Simulation summary

benzotriazole adsorbed on hydroxylated monoclinic HfO2(-111), with 2.3 terminal OH and 2.3 bridging OH per nm² (coverage 0.76 per nm², intact) was studied in rev-vdW-DF2//r2SCAN+rVV10 (remark: not checked against measurements), where its Ead (negative values indicate attraction to the surface) equals -1.56 eV.
The reaction O-H* + SiMe2(NMe2)2 → O-SiMe2(NMe2)* + HNMe2 (SiMe2(NMe2)2 = bis(dimethylamino)dimethylsilane) on Cu2O(100) with 5.6 bridging OH per nm² (a model of copper's native oxide) (1.43 nm² cell) was studied in r2SCAN+rVV10, where its Bader charge of the reacting O atom at the transition state equals -1.19 e, its Bader charge of the reacting H atom at the transition state equals 0.46 e, its Bader charge of the reacting Si atom at the transition state equals 3.04 e and its Bader charge of the reacting N atom at the transition state equals -1.34 e.
An In dopant on a Hf site (In_{Hf}) in HfSiO4 (hafnium silicate) (I41/amd) was studied in r2SCAN, where its unpaired electron count at charge 0 equals 1 and its unpaired electron count at charge -1 equals 0.0.
The reaction SiH4(g) + Cl* → SiH3* + HCl(g) (exchange with a surface group; the two bonds swap partners) at a surface Si atom on Si(001)-2x1:Cl (2.36 nm² cell) was studied in HSE06-D3(BJ)//r2SCAN+rVV10 (remark: not checked against measurements), where its adsorption energy before reaction (negative if bound) equals -0.16 eV.